First-principles data

Compound, Space group, Case, Method, Remark, Result, experiment
tetragonal CsAuCl3 perovskite, "I4/mmm, no. 139", "neutral Va_Cl (site 1 of 2), vs. pure elements, 30 atoms/cell", DFT (PBEsol), -, ΔE_f 1.95 eV, -
wurtzite gallium arsenide, "P63mc, no. 186", "(10-10) face, 10.3 Å thick", HSE06@PBE, -, calculated bandgap energy 1.67 eV, bulk GaAs (F-43m): band gap 1.43 eV (bulk)
WMoSSe3, "Cm, no. 8", "2D sheet, 2 ML", PBE+D3(BJ), doubtful, valence band maximum below the vacuum level 5.29 eV, -
Ga2AsCl, Pmn21, -, r²SCAN+D3(BJ), doubtful: the gap is so narrow that the bands may be crossed or inverted, calculated direct band gap 0.793 eV, -